Calculated properties

1. Si replacing Hf near the interface of an amorphous HfO2 layer on amorphous InGaZn4O7, 2.5 Å into the amorphous HfO2 from interface 1, at a site bonded to 7 O: HSE06 (remark: one site in one model; includes a wider rearrangement of the stack; involves a charge at which the stack's own anions bond to each other; not converged with the cell's size; this method missed its lab check) E_t − E_v (+2/0), a-InGaZn4O7 1.62 eV, CTL (+2/0) depth below the a-InGaZn4O7 CBM 0.85 eV, E_t − E_v (+2/0), a-HfO2 1.40 eV, CTL (+2/0) depth below the a-HfO2 CBM 4.16 eV